Calculated properties

Crystal  Space group  Case  Theory  Remark  DOS near E_F (about ±0.4 eV) [states/eV per atom]  Near-E_F spin polarization [%]  M_tot per cell [Bohr magnetons]  Largest local magnetic moment (spin contribution) [Bohr magnetons]
intermetallic Cr2Co3Ni3  Pmmm  Ag atom occupying a Ni lattice site (AgNi) (next to 6 Co, 4 Cr and 2 Ni), on 1 of 12 sublattice sites  DFT (r2SCAN)  doubtful: the cells may be in different spin or electronic states, so their differences needn't come from the stated change  1.064  31.53  35.41  2.639